DFT results

1. NiPtGeO6 in Cm: PBEsol (remark: doubtful: it includes the strain energy of another functional's geometry) E_mix (ref. Ni2GeO6 and Pt2GeO6, both C2/m) 9.687 meV/atom